Computed values

NbSe2(0001) [P63/mmc] on top of Bi4Si3O12(110) [I-43d]
functional: r2SCAN+rVV10 with HSE06 band edges
remark: this method failed a lab check: a barrier's change between two metals on one substrate
electron barrier: 2.45 eV
hole barrier: 2.38 eV

La2SiO5(100) [P21/c] on an AlF3(11-20) [R-3c] substrate
functional: r2SCAN+rVV10
work of separation: 1.01 J/m²
shortest distance across: 1.77 Å
interface dipole: -2.95 eV

Ho/GaAs(110) stack
functional: DFT (r2SCAN)
interface energy: -3.63 J/m²

BaGe0.25Ti0.75O3/CaSnO3 (substrate: BiAl0.25Sc0.75O3(001))
functional: a dielectric-dependent hybrid+SOC
hole barrier from the first layer into the second: 0.884 eV
theoretical first layer's gap: 3.36 eV
theoretical second layer's gap: 4.93 eV